When WMo (Cmmm) is calculated with DFT (r2SCAN), the volume is 15.8 Å³ per atom.
When hexagonal zirconium(IV) sulfide (ZrS2) (P6_3mc, #186) (biaxial ε_∥ = -1.5%, (0001) plane) is calculated with HSE06+D3, the strain normal to the (0001) plane is 0.698 %.
We ran hybrid DFT (HSE06) on TiSiC2 (R3m) (+0.5% uniaxial strain along [0001]) and found that its calculated band gap is 2.05 eV.
We ran PET-MAD-S 1.6 (machine-learned potential) on MgSnPAs (I212121) and found that its bulk modulus is 55 GPa.